Simulation summary

We ran DFT-r2SCAN on a neutral arsenic monovacancy (V_As) (site 5 of 5) in As5 In6 P1 in Cm (36-site supercell, all Δμ = 0 relative to the elemental phases) and found that its ΔE_f is 2.92 eV.
We ran r²SCAN+rVV10 on the neutral oxygen self-interstitial (O_i) in Al2 O3 in R-3 (40-atom cell, O-rich growth conditions) (remark: doubtful: it includes the strain energy of another functional's geometry) and found that its ΔE_f is 3.08 eV.
When a neutral antimony monovacancy (V_Sb) (site 3 of 5) in Ga6 P1 Sb5 in P1 (24-site supercell, all Δμ = 0 relative to the elemental phases) is calculated with optB88-vdW (remark: doubtful: it includes the strain energy of another functional's geometry), the ΔE_f is 1.07 eV.
When a neutral tungsten monovacancy (V_W) in Ge1 Si1 W1 in I4mm (27-site supercell, all Δμ = 0 relative to the elemental phases) is calculated with revPBE (remark: doubtful: it includes the strain energy of another functional's geometry), the ΔE_f is 1.90 eV.
When a neutral O vacancy (next to 4 Ti) in Hf3Ti3N4O6 in Amm2 (48-atom cell, from the pure elements) is calculated with DFT-PBEsol (remark: doubtful: it includes the strain energy of another functional's geometry), the ΔE_f is 5.12 eV.
We ran DFT-PBE on a neutral silicon monovacancy (V_Si) (site 2 of 2) in Hf1 O8 Si2 Sn1 in I-4m2 (36-site supercell, all Δμ = 0 relative to the elemental phases) and found that its ΔE_f is 13.85 eV.
We ran DFT (LDA) on a neutral arsenic monovacancy (V_As) (site 3 of 6) in Al3 As6 Ga2 In1 in Pm (24-site supercell, all Δμ = 0 relative to the elemental phases) (remark: doubtful: it includes the strain energy of another functional's geometry) and found that its ΔE_f is 3.01 eV.
We ran rev-vdW-DF2 on a neutral tungsten monovacancy (V_W) (next to 6 Se) in S1 Se3 W2 in P-3m1 (36-site supercell, all Δμ = 0 relative to the elemental phases) and found that its ΔE_f is 4.78 eV.
When a neutral silicon monovacancy (V_Si) (site 1 of 5) in Ge1 Si7 W4 in Amm2 (24-site supercell, all Δμ = 0 relative to the elemental phases) is calculated with DFT-PBE, the ΔE_f is 2.29 eV.
We ran DFT-PBEsol on neutral oxygen in an interstitial position (O_i) in rutile ZnF2 in P42/mnm (24-atom cell, Zn-rich growth conditions) and found that its ΔE_f is 2.84 eV.
We ran MACE-MPA-0 (machine-learned potential) on a neutral nickel monovacancy (V_Ni) in Al1 Li1 Ni4 Se8 in I-4m2 (28-site supercell, all Δμ = 0 relative to the elemental phases) and found that its ΔE_f is 1.64 eV.
We ran DFT-PBEsol on a neutral germanium monovacancy (V_Ge) (site 1 of 15) in Ge15 Si1 in Pm (32-atom cell, Si-rich growth conditions) (remark: doubtful) and found that its ΔE_f is 2.14 eV.
When neutral antisite aluminum on the arsenic sublattice (Al_As) in zinc-blende AlAs (54-atom cell, As-rich growth conditions) is calculated with DFT-PBEsol (remark: doubtful: it includes the strain energy of another functional's geometry), the ΔE_f is 4.58 eV.
We ran DFT-PBE on neutral oxygen in an interstitial position (O_i) in WC-type NbN (Nb-rich chemical potentials, 36 atoms per supercell, biaxial ε_∥ = -0.5% in (0001)) and found that its ΔE_f is 0.73 eV.
We ran DFT-r2SCAN on neutral lithium in an interstitial position (Li_i) in schafarzikite-type ZnSb2O4 (28-site supercell, all Δμ = 0 relative to the elemental phases) and found that its ΔE_f is 0.69 eV.
When a neutral oxygen monovacancy (V_O) (next to 1 Nb) in Nb1 O6 Pb2 Sc1 in Amm2 (30-site supercell, all Δμ = 0 relative to the elemental phases) is calculated with DFT-PBE (remark: doubtful: it includes the strain energy of another functional's geometry), the ΔE_f is 4.94 eV.
When the neutral sulfur self-interstitial (S_i) in Cu2 Ga1 In1 S4 in I-4 (32-site supercell, all Δμ = 0 relative to the elemental phases) is calculated with DFT-PBEsol (remark: doubtful: it includes the strain energy of another functional's geometry), the ΔE_f is 1.40 eV.
We ran DFT-PBE on neutral antisite titanium on the zirconium sublattice (Ti_Zr) in Si4 Ti3 Zr1 in Pm (32-site supercell, all Δμ = 0 relative to the elemental phases) and found that its ΔE_f is 0.28 eV.
When a neutral Te vacancy in Zr2S3Te in P3m1 (24-atom cell, from the pure elements) is calculated with PBE+D3(BJ), the ΔE_f is 2.75 eV.
We ran r²SCAN+D3(BJ) on a neutral Se-on-Au antisite (2-fold site) in beta-AuSe in C2/m (36-atom cell, Se-rich) (remark: doubtful: it includes the strain energy of another functional's geometry) and found that its ΔE_f is 0.65 eV.
We ran DFT-PBE on a neutral N-on-Si antisite in Ge3Si3N8 in P-6 (28-atom cell, from the pure elements) and found that its ΔE_f is 9.79 eV.
We ran DFT-r2SCAN on a neutral molybdenum monovacancy (V_Mo) (site 2 of 2) in Mo1 N1 in P63/mmc (32-atom cell, N-rich growth conditions) and found that its ΔE_f is -0.95 eV.
We ran DFT (LDA) on a neutral C interstitial in ZnAg3 in P63/mmc (24-atom cell, Zn-rich) (remark: doubtful) and found that its ΔE_f is 3.49 eV.
When a neutral Mg interstitial in Mg7La in P4/mmm (under +2% of biaxial strain in the (001) plane, 64-atom cell, La-rich) is calculated with DFT-PBEsol (remark: doubtful), the ΔE_f is 2.17 eV.